SmMn6Ge6 (P6/mmm) / r²SCAN / B0 128 GPa
rhombohedral barium palladium aluminum arsenide (Ba2Pd6AlAs) (R-3m) / r²SCAN / solar absorptance of an opaque sample 48 % / T_vis of a 10 nm film 27 % / hyperbolic spectral bandwidth Δ(ħω) 0.00 eV / mean interband ε″ (800–2500 nm) 29
orthorhombic intermetallic ZnIn14Ga (Cmmm) / r²SCAN / minimum zinc–indium bond distance d_min 3.06 angstrom / smallest indium–indium separation d_min 3.16 angstrom / minimum indium–gallium bond distance d_min 3.17 angstrom
orthorhombic calcium manganese aluminum oxide (Ca4Mn2Al2O11) (Fmmm) / r2SCAN+U / average Ca Bader charge 1.59 e / average Mn Bader charge 2.00 e / average Al Bader charge 2.57 e / average O Bader charge -1.41 e